We ran r2SCAN+U on the (10-14) surface of CaVO2 [R-3m] and found that its ionization potential (IP) is 1.93 eV.

When ScHfSn [P6₃/mmc] is calculated with r2SCAN, the ρ is 8.76 g cm⁻³, the energy above the lowest-energy combination of other phases is 115 meV/atom, the E_coh is 5.00 eV/atom and the DOS at E_F is 1.03 per eV per atom.